Formula  Space group  Theory  Enthalpy of formation [eV atom⁻¹]  experimental value
triclinic (S4)(AsF6)2  P-1, triclinic  r²SCAN+D4  -1.78  -
trigonal Mn2RuBe3  P-3m1, trigonal  r2SCAN  -0.24  -
tetragonal Na2S  I41/acd, tetragonal  r2SCAN  -1.19  Na2S (Fm-3m): formation enthalpy -364.8 kJ/mol (298 K)
orthorhombic Ti2SeS2  Immm, orthorhombic  r2SCAN  -1.46  -
TaNb5Si4  P4/m  r2SCAN  -0.70  -
orthorhombic SrCa2Ag2  Cmmm, orthorhombic  r2SCAN  -0.24  -
LaRh2SnSi  P4/nmm  r2SCAN  -0.97  -
RbAgV2Se4  R-3m  r2SCAN  -0.85  -
tetragonal K2RuBr6  I4/mmm, tetragonal  r²SCAN+rVV10  -1.12  -
monoclinic CsNaCu6S4  Cm, monoclinic  r2SCAN  -0.54  -
triclinic AgCuF5  P-1, triclinic  r2SCAN  -1.53  -
orthorhombic Cs2Mo3AsS2  Amm2, orthorhombic  PBEsol  -0.71  -
orthorhombic Li2Ag2SnTe4  Ccce, orthorhombic  r2SCAN  -0.47  -
Lu5Re2O12  C2/m  r2SCAN  -3.15  -
triclinic Na5LiSi2O7  P1, triclinic  r2SCAN  -2.39  -
tetragonal Sr2Bi3  I4/mmm, tetragonal  r2SCAN  -0.72  -
monoclinic Na3RuO4  C2/m, monoclinic  r2SCAN  -1.60  -
TaW2Ni  P4/nmm  PBE  -0.16  -
rhombohedral LaLu3O6  R-3, rhombohedral  r²SCANh  -3.78  -
Fe2O(AsO4)  I41md  r²SCAN+U  -1.55  -
monoclinic Pb2InF7  Cm, monoclinic  r²SCAN+rVV10  -2.69  -
rhombohedral Pb3Ta4O13  R3m, rhombohedral  PBE  -2.41  -
trigonal LiCoPdF6  P-31c, trigonal  PBE  -1.81  -
K2CuCl3  Pnma  r²SCAN+rVV10  -1.74  -